| Formula | Space group | Theory | Remark | Result |
|---|---|---|---|---|
| YInSe$_3$ | #62 | DFT (LDA) | - | hole effective mass m$_h$* harmonically averaged over directions 0.343 m_0 |
| tetragonal LiYO2 | I41/amd | mBEEF | doubtful | hole effective mass m$_h$* harmonically averaged over directions 0.992 m_0 |
| La$_3$NOS$_2$ | #12 | DFT (PBEsol) | doubtful | hole effective mass m$_h$* harmonically averaged over directions 2.740 m_0 |
| BeZn$_2$CdTe$_4$ | #111 | GLLB-SC | - | hole effective mass m$_h$* harmonically averaged over directions 0.274 m_0 |
| Ca$_4$ZnSe$_5$ | #166 | OFR2 | - | hole effective mass m$_h$* harmonically averaged over directions 0.457 m_0 |
| Cs$_2$NaAsBr$_2$Cl$_4$ | #139 | DFT (r2SCAN) | - | hole effective mass m$_h$* harmonically averaged over directions 2.384 m_0; maximum phonon frequency at Γ (simulation cell) 254.8 1/cm |
| LiAlSnPbO$_6$ | #146 | AM05 | doubtful | hole effective mass m$_h$* harmonically averaged over directions 2.023 m_0 |
| MgZnGe2O6 | R3 | DFT (LDA) | - | hole effective mass m$_h$* harmonically averaged over directions 2.039 m_0; G$_{Hill}$ 88.41 GPa; Hill-averaged Young's modulus 231.0 GPa; maximum phonon frequency at Γ (simulation cell) 710.6 1/cm; enthalpy of mixing ΔH$_{mix}$ from the R-3 end members MgGeO$_3$ and ZnGeO$_3$ -3.680 meV per atom; ν$_{VRH}$ 0.307 |